Computed values

formula, space group, case, experiment, theory, remark, result
CdHgSSe, R3m, +0.8% uniaxial strain along [0001], -, PBEsol, -, lattice constant a 4.225 Å; lattice constant c 20.88 Å; density 6.546 g/cm³; mean distance to the nearest neighbour 2.563 Å; shortest distance from S to its first shell of neighbours 2.531 Å; longest distance from S to its first shell of neighbours 2.571 Å
Mn2CoNiP2, P2_1/m, +1.5% shear strain between [001] and [010], -, PBEsol, -, magnetic moment 0.8 μB per atom
MnCoSn2O6, R3, -2.4% biaxial strain in the (0001) plane, -, rigid-ion Morse (force field), -, volume 11 Å³ per atom
2H-CuGaO2, P63/mmc, -1% biaxial strain in the (0001) plane, -, r²SCAN, -, lowest optical phonon at the zone centre (negative if imaginary) 53.25 cm⁻¹; mean electronic relative permittivity 5.524; long-wavelength refractive index (mean over directions) 2.350
BaPbSn2F8, -, "two-dimensional structure, +3% biaxial strain in its plane", -, PBE, -, "energy relative to the unstrained cell 7.757 meV/atom; mean in-plane stress, positive in tension 1.600 N/m"
GdPt2Si2, I4/mmm, -, -, PBEsol, -, magnetic moment 1.4 μB per atom
GeSi7C8, Cm, on the lattice of SnSi7C8, -, r²SCAN, doubtful, electron effective mass 0.35 electron masses
CoAgCu2, Pmm2, +1.6% uniaxial strain along [001], -, r2SCAN+rVV10, -, magnetic moment 0.4 μB per atom
Ga2SeTe2, -, sheet, -, PET-OMAD-S (machine-learned potential), -, formation energy -0.2 eV per atom
InGa3TeSe3, P3m1, -, -, LDA, doubtful: it includes the strain energy of another functional's geometry, formation energy -0.4 eV per atom
TiNiSi4, P2/c, -, -, SCAN, -, volume 13 Å³ per atom
L12 Pt3Zn, -, -, -, PBE+rVV10L, -, formation energy -0.3 eV per atom
zinc-blende WN, -, -, "WN (hexagonal, P-6m2): density = 15940 kg/m³, or 15.94 g/cm³", r²SCAN, -, density 13.09 g/cm³; mean distance to the nearest neighbour 2.012 Å; lattice constant a 4.647 Å; shortest distance from W to another atom 2.012 Å
Ge3Si3N8, Cc, -, -, HSE06, -, calculated band gap 4.6 eV
hexagonal La2O3, -, "-3% biaxial strain in the (0001) plane, other dimensions held", "unstrained La2O3 (hexagonal, P-3m1): static permittivity = 30", PBEsol, -, static dielectric constant 20
TiGeO4, Pmmm, -, -, PBE, -, formation energy -2.3 eV per atom